Computed values

HSE06 run on wolframite-type gallium orthotantalate, -1% equibiaxial strain in (010) finished: conduction-band effective mass = 0.86 m_0
r2SCAN run on HfFeBC (space group P4/nmm), +3% biaxial strain in the (001) plane (remark: not the ground state) finished: density of states within about 0.2 eV of the Fermi energy = 0.408 states/eV per atom, degree of spin polarisation around EF = -19.80 %, maximum site-projected spin moment = 1.948 μ_B
LDA run on MnNi₆Ga (space group P6̄m2, hexagonal) finished: average volume per atom = 10.5 A^3/atom
r2SCAN run on Mg₃Al₂SiO₈ (space group Cm, monoclinic), +1% equibiaxial strain in (010) finished: cell length a = 16.79 Å, b = 2.992 Å, lattice parameter c = 5.601 Å, ρ = 3.354 g cm⁻³, mean nearest-neighbour (NN) spacing = 1.845 Å, shortest Mg–neighbor distance in the first coordination shell = 1.888 Å
HSE06 run on Sr₂CoGa₂O₆ (space group C2/m, monoclinic) finished: theoretical energy band gap = 2.70 eV
PBEsol+DMFT run on Mg₂NiO₃ (space group P3̄m1, trigonal) finished: long-time d-shell moment in the paramagnet (maximum over sites) = 1.884 μ_B, maximum equal-time d-shell moment = 1.913 μ_B
rev-vdW-DF2 run on HfH2Te2 (space group C2/m) finished: minimum optical phonon frequency ω_min at the Γ point (imaginary modes negative) = -134.2 cm⁻¹
PBEsol run on Y₄PtGa₃ (space group Imm2, orthorhombic), under an applied pressure of 1.5 GPa finished: density of states within about 0.2 eV of the Fermi energy = 0.751 states/eV per atom
r2SCAN+rVV10 run on IrPd₂Ge₄ (space group P1̄, triclinic), uniaxial strain ∥ [001]: +2% finished: density of states within about 0.2 eV of the Fermi energy = 0.316 states/eV per atom
RPA@r2SCAN run on C2H6Mg (space group P21/c) finished: E_f = -0.06 eV/atom
rev-vdW-DF2 run on C10H8Br2F2N2Pd (space group P-1), at 1 GPa (remark: doubtful) finished: hole effective mass (harmonic mean over directions) = 2.571 m_0
PBEsol run on Sr₂ErPt₄Si₃ (space group P4̄m2, tetragonal) (remark: doubtful) finished: density of states within about 0.2 eV of the Fermi energy = 1.248 states/eV per atom, degree of spin polarisation around EF = -65.01 %
GW (G0W0@HSE06) run on GaBPAs (space group Pmm2, orthorhombic) finished: theoretical minimum direct band gap = 1.335 eV
r2SCAN run on α-elemental boron, uniaxial strain ∥ [112̄0]: +1.6% finished: theoretical minimum direct band gap = 2.172 eV [experiment: B (amorphous): smallest direct gap 1.38 eV (film, from spectral dependence of imaginary permittivity, optical constants)]
HSE06+D3 run on HfMo₂S₈ (space group P3̄m1, trigonal) finished: conduction-band effective mass = 0.66 m_0
HSE06 run on Sc2FeCo3 (space group R-3m) finished: magnetic moment per atom = 0.89 μ_B/atom